Computed values

Crystal  Symmetry  System  observed  Theory  Remark  Result
CaOsPtSi2  No. 119  -  -  PBEsol  -  reflectance at 589 nm 52.53 %; refractive index at 589 nm 2.977; extinction coefficient at 589 nm 3.044; refractive index at 193 nm 2.065; extinction coefficient at 193 nm 1.894
HNiSe2  No. 31  -  -  rev-vdW-DF2  -  reflectance at 589 nm 48.53 %; refractive index at 589 nm 2.043; extinction coefficient at 589 nm 2.572; refractive index at 193 nm 1.866; extinction coefficient at 193 nm 0.971
Ti3Rh2Cu2Al  No. 25  (001)-plane biaxial strain: +2.4%  -  BLYP  -  reflectance at 589 nm 55.70 %; refractive index at 589 nm 3.326; extinction coefficient at 589 nm 3.364; refractive index at 193 nm 1.001; extinction coefficient at 193 nm 2.184
BaYMn2O6  No. 123  -  -  PBEsol  -  reflectance at 589 nm 15.47 %; refractive index at 589 nm 1.971; extinction coefficient at 589 nm 0.708; refractive index at 193 nm 2.120; extinction coefficient at 193 nm 1.096; lowest optical phonon at the zone centre (negative if imaginary) -97.04 cm⁻¹
rock-salt SnTe  Fm-3m  -  refractive index = 6.5  TM  -  reflectance at 589 nm 70.92 %; refractive index at 589 nm 3.044; extinction coefficient at 589 nm 5.050; refractive index at 193 nm 1.302; extinction coefficient at 193 nm 2.256
Pt5Au  No. 65  -  -  PBEsol  -  reflectance at 589 nm 75.61 %; refractive index at 589 nm 1.980; extinction coefficient at 589 nm 4.857; refractive index at 193 nm 1.624; extinction coefficient at 193 nm 1.263
AgCuCl6  No. 148  -  -  r2SCAN  -  reflectance at 589 nm 52.23 %; refractive index at 589 nm 1.345; extinction coefficient at 589 nm 2.401; refractive index at 193 nm 1.768; extinction coefficient at 193 nm 0.164
Al2B3N3P2  No. 119  -  -  MS-B86bl  -  reflectance at 589 nm 18.24 %; refractive index at 589 nm 1.490; extinction coefficient at 589 nm 1.044; refractive index at 193 nm 2.780; extinction coefficient at 193 nm 1.867
B2 TiRu  Pm-3m  -1.5% uniaxial strain along [111]  -  PBEsol  -  reflectance at 589 nm 61.20 %; extinction coefficient at 589 nm 3.738; refractive index at 193 nm 0.859
Cr4Mo3  No. 12  (001)-plane biaxial strain: +2.25%  -  MS2  -  reflectance at 589 nm 62.30 %; refractive index at 589 nm 4.070; extinction coefficient at 589 nm 4.181; refractive index at 193 nm 0.706; extinction coefficient at 193 nm 2.814
CaNbVO6  No. 8  -  -  PBEsol  doubtful: two programs disagree under PBEsol  reflectance at 589 nm 20.05 %; extinction coefficient at 193 nm 1.390
BaIrPb  P4/nmm  at 6 GPa  -  PBEsol  -  reflectance at 589 nm 48.80 %; refractive index at 589 nm 2.933; extinction coefficient at 589 nm 2.729; refractive index at 193 nm 1.700; extinction coefficient at 193 nm 2.050
V4Mo3Co  P4/mmm  -  -  r2SCAN  -  reflectance at 589 nm 60.99 %; refractive index at 193 nm 0.804
V3B2  P4/mbm  +0.8% biaxial strain in the (001) plane  -  PBEsol  doubtful: two programs disagree under PBEsol  reflectance at 589 nm 48.86 %; extinction coefficient at 589 nm 2.658; extinction coefficient at 193 nm 2.312
rhombohedral LaCuO3  -  -3% [0001] uniaxial strain, lateral dimensions fixed  -  PBEsol  -  reflectance at 589 nm 41.79 %; refractive index at 589 nm 1.460; extinction coefficient at 589 nm 1.995; refractive index at 193 nm 2.014; extinction coefficient at 193 nm 0.871
ZnN  No. 216  -  -  r2SCAN  -  reflectance at 589 nm 87.54 %; refractive index at 589 nm 0.364; extinction coefficient at 589 nm 3.135; refractive index at 193 nm 1.940; extinction coefficient at 193 nm 0.317